We ran PET-MAD-S 1.6 (machine-learned potential) on tetragonal GaSrSi (I4₁md, tetragonal) and found that its lowest optical phonon at the zone centre (negative if imaginary) is 58.16 cm⁻¹.
We ran r2SCAN+SOC on monoclinic In₂B₂AsP₃ (Pm, monoclinic) (remark: doubtful: the gap is so narrow that the bands may be inverted) and found that its hole mass (harmonic mean over directions) is 0.316 m_e.
We ran GGA-PBEsol on trigonal Ca₂SrSb₂ (P3̄m1, trigonal) and found that its formation energy is -1.04 eV per atom.
When ScAuAg (I4mm) (-2% uniaxial strain along [110]) is calculated with GGA-PBEsol, the lowest optical phonon at the zone centre (negative if imaginary) is 112.0 cm⁻¹.
When rhombohedral Al₄PAsSb₂ (R3m, rhombohedral) is calculated with GGA-PBEsol (remark: doubtful), the mean electron effective mass is 0.17 electron masses.
When FePt5 (Cmmm) is calculated with r²SCAN, the density of states within about 0.2 eV of the Fermi level is 0.731 states/eV per atom, the spin polarisation near the Fermi level is -14.97 % and the largest spin moment on one atom is 3.570 μB.
We ran LAK on orthorhombic GaRuZn (Pmmm, orthorhombic) (at the lattice parameters of MgRuGa) and found that its density of states within about 0.2 eV of the Fermi level is 0.550 states/eV per atom and its mean Fermi velocity is 5.241 10⁵ m/s.
We ran HSE on Sr8RuRh3 (Pm-3m) and found that its lowest optical phonon at the zone centre (negative if imaginary) is -44.61 cm⁻¹.